Computed values

With HSE06+D3, we obtain for a two-dimensional structure of AgCoCl3 [Cmc21, no. 36] (1 layer) (remark: not the ground state) an ionization potential (IP) of 7.6 eV.
Calculations on a (1 1 0) slab of ordered NaCl0.8Br0.2 [C2/m, no. 12] (11.4 Å film) with v2-sregTM yield an ionization potential (IP) of 6.5 eV.